Computed values

Zr₂S₃Se (space group C2/m, No. 12), freestanding sheet, 2 ML
functional: HSE06+D3
mean distance to the nearest neighbour: 2.568 Å
height between the outermost atoms: 9.549 Å
mean spacing of the layers: 6.304 Å

Ca₂Pt₂GaSn₃ (space group Cm, No. 8), (010)-oriented surface, 10.9 Å thick film
functional: PET-MAD-S 1.6 (machine-learned potential)
surface energy: 0.98 J/m²

InSnBr₃ (space group R3̄, No. 148)
functional: HSE
theoretical band gap: 2.50 eV

Mg₂Cd₂S₃Te (space group P3m1, No. 156), (112̄0)-oriented surface, 6.3 Å thick film
functional: vdW-DF2
electron affinity: 4.12 eV

Zr8CN2 (space group C2/m), (001) surface, 9.7 Å film
functional: HSE
density of states within about 0.2 eV of the Fermi level: 0.789 states/eV per atom

InGaP2 (space group R-3m), (11-20) surface, 6.0 Å film
functional: HISS+SOC
theoretical smallest direct gap: 0.877 eV
observed: bulk Ga0.5In0.5P (alloy, F-43m): band gap = 1.92 eV (298 K, totally disordered alloy, near 1:1 Ga:In)

KYSiSe2S2 (space group P21)
functional: HSE
energy of mixing from KYSiS4 and KYSiSe4 in the P21 structure: 4.016 meV/atom

Pt₆TeSe₅ (space group R32, No. 155)
functional: SCAN
theoretical band gap: 0.00 eV

Ti5ZnAl2 (space group C2/m), Sn substituting for Al, 1 in 8
functional: r2SCAN+rVV10+SOC
substitution energy: 0.26 eV

InGaS₂ (space group I4/mcm, No. 140), substitutional Cd on the Ga site (Cd(Ga)), substitution level 1/8
functional: GGA-PBEsol
substitution energy: 0.96 eV

ScAlGe (space group Cmcm), (100) surface, 9.8 Å film
functional: r²SCAN
density of states within about 0.2 eV of the Fermi level: 0.456 states/eV per atom

Cs₃Li₂Br₅ (space group Imm2, No. 44), neutral Br vacancy defect (Vac(Br)) (3-fold site), calculated in a cell of 30 atoms
functional: r2SCAN+D4
theoretical widest gap near the Fermi level: 3.312 eV
theoretical gap between filled and empty levels: 0.717 eV